| compound | functional | remark | E(substitutional H) − E(most stable H state there) [eV] | interstitial hydrogen energy relative to the most stable hydrogen state there [eV] |
|---|---|---|---|---|
| migration of H atoms through the bulk ruthenium lattice | GGA-PBEsol | the same calculation in r2SCAN missed its lab check | 2.60 | 0.00 |
| hydrogen diffusing along a symmetric Σ3 (112)[1-10] tilt boundary in FCC rhodium | RPBE | the same calculation in r2SCAN missed its lab check | 1.26 | 0.00 |